| Crystal | Case | Theory | Remark | net spin polarization N↑ − N↓ in charge state 0 [μB] | Nearest-neighbour distance of the Zn atom (Zn–O), q = 0 [angstrom] | q_IAO(Zn), charge state 0 [e] |
|---|---|---|---|---|---|---|
| Zn on Hf's site near the interface of amorphous HfO2 on amorphous InGaZn4O7 | 1.0 Å into the amorphous HfO2 from interface 2, at a site bonded to 7 O | hybrid DFT (HSE06) | one site in one model | 0.00 | 1.989 | 1.52 |